First-principles data

HgAu4Ge2S7 in Cc by a fit to the RPA's screening (on r2SCAN's bands) -> inverse screening length 1.25 Å⁻¹
MgBe2Se3 in Cmc2_1 by a fit to the RPA's screening (on r2SCAN's bands) -> inverse screening length 1.22 Å⁻¹
CaGe4O9 in C2 by a fit to the RPA's screening (on r2SCAN's bands) -> inverse screening length 1.41 Å⁻¹
chalcopyrite zinc silicon diphosphide by a fit to the RPA's screening (on r2SCAN's bands) -> inverse screening length 1.26 Å⁻¹
Rb3GeTe3 in C2/c by a fit to the RPA's screening (on r2SCAN's bands) -> inverse screening length 1.09 Å⁻¹
AgAsS2 in R-3 by a fit to the RPA's screening (on r2SCAN's bands) -> inverse screening length 1.27 Å⁻¹
R-13B1 in P2_1/c by a fit to the RPA's screening (on r2SCAN's bands) -> inverse screening length 1.33 Å⁻¹
perovskite cadmium metastannate by a fit to the RPA's screening (on r2SCAN's bands) -> inverse screening length 1.44 Å⁻¹
In3Al8BiP12 in P1 by a fit to the RPA's screening (on r2SCAN's bands) -> inverse screening length 1.19 Å⁻¹
β-stannous sulfide by a fit to the RPA's screening (on r2SCAN's bands) -> inverse screening length 1.23 Å⁻¹
AgGaGeSe4 in I-4 by a fit to the RPA's screening (on r2SCAN's bands) -> inverse screening length 1.21 Å⁻¹
inverse spinel dizinc stannate in P4_122 by a fit to the RPA's screening (on r2SCAN's bands) -> inverse screening length 1.42 Å⁻¹
orthorhombic Sb2Se3 in Pnma by a fit to the RPA's screening (on r2SCAN's bands) -> inverse screening length 1.18 Å⁻¹
HfSeS in P3m1 by a fit to the RPA's screening (on r2SCAN's bands) -> inverse screening length 1.27 Å⁻¹
HgCd2Te3 in Cc by a fit to the RPA's screening (on r2SCAN's bands) -> inverse screening length 1.12 Å⁻¹
strontium tellurate in Pbcn by a fit to the RPA's screening (on r2SCAN's bands) -> inverse screening length 1.37 Å⁻¹
KIn5S8 in C2/m by a fit to the RPA's screening (on r2SCAN's bands) -> inverse screening length 1.24 Å⁻¹
MgZn4S5 in I-4 by a fit to the RPA's screening (on r2SCAN's bands) -> inverse screening length 1.27 Å⁻¹
RbNb3O8 in P2_1/m by a fit to the RPA's screening (on r2SCAN's bands) -> inverse screening length 1.33 Å⁻¹
Ga2Se5 in C2/m by a fit to the RPA's screening (on r2SCAN's bands) -> inverse screening length 1.20 Å⁻¹
AgZn3InS5 in P2_1 by a fit to the RPA's screening (on r2SCAN's bands) -> inverse screening length 1.25 Å⁻¹
Mg3SeS2 in Cc by a fit to the RPA's screening (on r2SCAN's bands) -> inverse screening length 1.17 Å⁻¹
CdAlAsSe in R3m by a fit to the RPA's screening (on r2SCAN's bands) -> inverse screening length 1.18 Å⁻¹
InAsTe in Pnma by a fit to the RPA's screening (on r2SCAN's bands) -> inverse screening length 1.16 Å⁻¹
Cs24Pr8ScSb15O48 in P3m1 by a fit to the RPA's screening (on r2SCAN's bands) -> inverse screening length 1.24 Å⁻¹
SnGeSe2 in Pmc2_1 by a fit to the RPA's screening (on r2SCAN's bands) -> inverse screening length 1.21 Å⁻¹